Formula, Symmetry, Method, Remark, Cd₃ZnS₂Se₂–Hg₃ZnS₂Se₂ mixing energy (Pmm2 endmembers as reference) [meV per atom]
ordered Cd₀.₅Hg₀.₂₅Zn₀.₂₅S₀.₅Se₀.₅, Aem2, PBEsol+D3(BJ), doubtful: it includes the strain energy of another functional's geometry, 1.125